Within RPA, on RPBE's structures, the (001) surface of Ta2NbB2 (P4/mbm) (sites: 1) is found to have a ΔE_F* (RPA) of -2.31 eV. Within RPA, on RPBE's structures, Zr3Ga5(0 0 1) surface (Cmcm, #63) (sites: 1) is found to have a ΔE_F* (RPA) of -1.82 eV. The (001) surface of tetragonal BaO2 (I4/mmm) (sites: 1) was studied in the study of adsorption in the RPA (on RPBE's orbitals and r²SCAN's structures), where its ΔE_F* (RPA) equals 0.95 eV. The (001) surface of Zr3Sn4Sb2 (C2) (sites: 1) was studied in RPA, on RPBE's structures, where its ΔE_F* (RPA) equals -1.74 eV. Hf2GaSb3(0 0 1) surface (P-4m2, #115) (sites: 1) was studied in RPA, on RPBE's structures, where its ΔE_F* (RPA) equals -0.55 eV. Within RPA, on RPBE's structures, B19 WIr(1 0 0) surface (sites: 1) is found to have a ΔE_F* (RPA) of -0.75 eV. Within RPA, on RPBE's structures, tetragonal diiron boride(1 0 1) surface (sites: 1) is found to have a ΔE_F* (RPA) of -0.75 eV. Within RPA, on RPBE's structures, ZrTi2N(1 0 0) surface (Cmmm, #65) (sites: 1) is found to have a ΔE_F* (RPA) of -2.63 eV. B2 RuGa(1 1 0) surface (Pm-3m, #221) (sites: 1) was studied in RPA, on RPBE's structures, where its ΔE_F* (RPA) equals 0.07 eV.